DFT results

Within DFT-LDA, KYCdN2 (P-4m2) is found to have a volume per atom of 21.1 A^3/atom.

Within PET-OMAD-S (machine-learned potential), AlVO4 (I41/a) is found to have a volume per atom of 10.2 A^3/atom.